With r2SCAN shifted to the HSE06 gap, we obtain for BrClCs$_2$F$_8$ in Immm, orthorhombic a refractive index at 589 nm for light polarized along a of 1.43, a refractive index n$_b$ at 589 nm of 1.79 and a n (E ∥ c, λ = 589 nm) of 1.80.
With r2SCAN shifted to the HSE06 gap, we obtain for BaO$_6$PtTe in P312, trigonal an ordinary refractive index at 589 nm of 2.10 and a n (E ∥ c, λ = 589 nm) of 1.94.
Calculations on AgIrTe$_2$ in R$\bar{3}$m, rhombohedral with r2SCAN shifted to the HSE06 gap with spin–orbit coupling yield an ordinary refractive index at 589 nm of 4.10 and a n (E ∥ c, λ = 589 nm) of 3.67.
With r2SCAN shifted to the HSE06 gap, we obtain for CaRu2O6 in Pnma a refractive index at 589 nm for light polarized along a of 4.17, a refractive index n$_b$ at 589 nm of 4.39 and a n (E ∥ c, λ = 589 nm) of 3.70.
Calculations on BrCd$_2$Sb in I$\bar{4}$2d, tetragonal with r2SCAN+rVV10 shifted to the HSE06 gap yield an ordinary refractive index at 589 nm of 2.92 and a n (E ∥ c, λ = 589 nm) of 3.28.
Calculations on F$_6$HRuTl in P1, triclinic with r2SCAN shifted to the HSE06 gap yield a refractive index for 589 nm light polarised at an angle of 30° to the b-axis of 1.61, a refractive index at 589 nm for light polarized at 38° to a of 1.71 and a n at 589 nm along the indicatrix axis 56° from the crystallographic c axis of 1.76.
Calculations on AgF$_6$KZr in P312, trigonal with r2SCAN shifted to the HSE06 gap yield an ordinary refractive index at 589 nm of 1.47 and a n (E ∥ c, λ = 589 nm) of 1.44.
With r2SCAN shifted to the HSE06 gap, we obtain for fergusonite gadolinium niobate a refractive index n$_b$ at 589 nm of 2.12, a n(589 nm) nearly ⊥ bc of 2.15 and a n at 589 nm along the indicatrix axis 8° from the crystallographic c axis of 2.23.